With r²SCAN, we obtain for the F dopant at the O site of amorphous In-Ga-O with cation ratio In:Ga = 3:1 (O site with Ga–O = 1.82 Å and In–O = 2.23, 2.24 Å before defect formation, EF = E_CBM, chemical potentials from ½F₂ and ½O₂) (remark: a learned potential made the glass; not checked against measurements; one site in one model; in a larger cell the conduction band may take its electrons) a formation energy (charge -1) of 2.02 eV.
Calculations on CH₃CCH₂ adsorbed on (111)-oriented NiSi with Ni/Si termination after predeposition of 13.0 Si atoms/nm² (cell cross-section 1.16 nm^2) with RPBE//rev-vdW-DF2 (remark: the same calculation in rev-vdW-DF2 missed its lab check on clean surfaces) yield a formation energy (against CH4(g) and H2(g)) of 2.67 eV and a change in adsorption energy from the clean surface (positive if weaker) of 0.30 eV.